Computed values

r2SCAN on HSE06 geometries run on β-Si3N4 [No. 176], Nb at the Si position, charge 0, spin 1/2, about Cs symmetry, nucleus: N with 2 Si at 1.71 Å and 1 Nb at 2.02 Å, 2.02 Å from the atom with the most spin finished: quadrupole coupling eQVzz/h of ¹⁴N = -1.57 MHz, net spin on the atom (in its Voronoi cell) = 0.058 electrons
r2SCAN with a full core hole run on amorphous indium zinc oxide with an atomic In:Zn ratio of 2:1, O atom (neighbours Zn at 2.16 Å (which has 4 O), In at 2.26 Å (6 O), In at 2.32 Å (6 O), In at 2.32 Å (6 O)), pristine, quenched model 6, 1 eV broadening, energies calibrated against the measured ZnO peak (remark: such values missed their lab check; a learned potential made the glass) finished: onset of the O K-edge absorption (where the cross-section reaches 0.25 Mb) = 531.10 eV, centroid of the O K-edge absorption (over 528 to 548 eV) = 537.78 eV, peak energy of the O K-edge absorption (1st of 3 peaks) = 532.7 eV, peak energy of the O K-edge absorption (2nd of 3 peaks) = 537.2 eV, peak energy of the O K-edge absorption (3rd of 3 peaks) = 545.3 eV
r2SCAN ΔSCF on r2SCAN+rVV10 geometries run on hydroxyl-covered monoclinic HfO2(-111) with OH densities of 2.3 nm⁻² (terminal) and 2.3 nm⁻² (bridging), N atom (in C8H24N4Ta; bonded to 2 C and Ta; one of 3 alike) of the adsorbed product of the step O-H* + Ta(NMe2)5 → O-Ta(NMe2)4* + HNMe2, adsorption density 0.76 nm⁻² (remark: its lab check passed, but had no case like this; the product may have lower forms) finished: core-level N 1s binding energy (from the vacuum level of the adsorbate-free surface, calibrated to one measured line) = 403.00 eV
HSE06 on r2SCAN geometries run on Cd-doped InAlP2 (P-4m2, 1.4×10²¹ cm⁻³, 12.5% of In sites substituted), ordered-alloy model without spin-orbit coupling, periodic arrangement of neutral dopant atoms, undoped bulk r2SCAN cell dimensions (remark: not checked against measurements) finished: Fermi level below the valence band edge = 0.287 eV, Fermi level below the conduction band edge = 2.478 eV
DD-RSH-CAM run on Si, substitutional Ni dopant finished: distance from the Ni atom to its nearest neighbour, Si (charge +1) = 2.41 Å, displacement of the Ni atom from the lattice site (charge +1) = 0.17 Å
rev-vdW-DF2//r2SCAN+rVV10 run on partially F-substituted Ge(100)-(2×1):H (one H per dimer atom, 4.7 H nm⁻² exchanged for F), removal of one surface atom as GeF4(g), surface area of 1.28 nm² per cell (remark: not checked against measurements; an upper bound) finished: removal energy (at the easiest site found, with any ligands taken from the surface) = 3.04 eV
HSE06 ΔSCF on r2SCAN geometries run on HfZrO4 [No. 7], C at the O position complexed with La at the Zr position, polar orthorhombic phase, Hf and Zr in alternate (001) planes, charge +1, on the O site with 2 Hf at 2.13 to 2.25 Å and 2 Zr at 2.13 to 2.26 Å, atom: Hf with 6 O at 2.04 to 2.18 Å and 1 C at 2.38 Å, 2.4 Å from the defect (remark: such values missed their lab check, which had only other elements; the frozen core may make Hf's shifts 10 to 20% too large) finished: core-level Hf 4f binding-energy shift (relative to the perfect crystal) = -0.33 eV
ωB97M-V/SMD//B3LYP-D4 with no outer waters run on aqueous [Sn(C2O4)2(H2O)2], octahedral, singlet, ligand bound by 4 carboxyl O; ligand, in any protonation state: oxalate finished: lowest Wiberg bond order from Sn to the ligand's carboxyl O = 0.47, highest Wiberg bond order from Sn to the ligand's carboxyl O = 0.49, Wiberg bond order from Sn to water = 0.38
HISS run on InP, Ge at the P position, overall spin moment 1 μB when the defect charge is 0, 0 μB when it is -1 (remark: from an extrapolated curve; such barriers missed their lab check, and real ones can be far lower) finished: Marcus capture barrier (electron capture at charge 0) = 1.10 eV, classical capture barrier from the configuration-coordinate curves (hole capture at charge -1) = 0.04 eV, Marcus capture barrier (hole capture at charge -1) = 0.01 eV
LAK ΔSCF on r2SCAN geometries run on amorphous 2:1:2 indium-gallium-zinc oxide, In atom (with a share of the trapped electrons; neighbours O at 2.10, 2.15, 2.32 and 2.49 Å; nearest metal Zn at 2.54 Å; 1.97 Å from the defect) at an O vacancy with one H 2.2 Å away (charge -1; as H on metal; the missing O was bonded to 2 In and 1 Zn; the metals nearest to the vacant site are Zn at 1.7 Å, In at 2.0 Å, In at 2.4 Å, Zn at 2.9 Å and Ga at 3.5 Å) (remark: not checked against measurements; a learned potential made the glass; metals trap two of the electrons, and in HSE06 such forms are almost never as stable as charge +1; without the cell's charged background, about 0.2 eV higher per unit of positive charge) finished: core-level In 3d binding-energy shift (relative to its element's mean in the defect-free film) = -0.51 eV
rev-vdW-DF2 run on CoH(PF3)4(g) + 2 SiH3N(CH3)2(g) = CoSi2(s) + 4 PF3(g) + 2 CH3NCH2(g) + (9/2) H2(g) (remark: this method missed its lab check, putting depositions too far uphill) finished: electronic reaction energy = 3.27 eV, reaction free energy with each gas at 1 bar (200 °C) = -2.37 eV, reaction free energy with each gas at 1 bar (300 °C) = -3.38 eV, reaction free energy with each gas at 1 bar (400 °C) = -4.40 eV
dielectric-dependent range-separated hybrid r2SCAN run on an adatom of Au on free-standing monolayer WSi2N4 (remark: a charge is only barely stable; such values missed their lab check) finished: transition level above valence band (+1/0) = 0.12 eV, transition level below conduction band (+1/0) = 3.14 eV, transition level relative to the vacuum level (+1/0) = -5.67 eV